Calculated properties

Task: estimate the r²SCAN+rVV10 result for BeGaAsTe (Pmn2₁).
Answer: volume 23.1 Å^3/atom

Q: What does r2SCAN meta-GGA give for LiLa3Al6Th4Si6O10 (R3m)?
A: The E_f is -2.22 eV atom⁻¹.

Task: estimate the r2SCAN meta-GGA result for LiNi₈O₉ (R-3).
Answer: volume 8.9 Å^3/atom

Q: What does r2SCAN meta-GGA give for a (40-1)-oriented surface of Li₂ScZr₄Se₈ (C2/m)?
A: The specific surface energy is 0.51 J/m^2.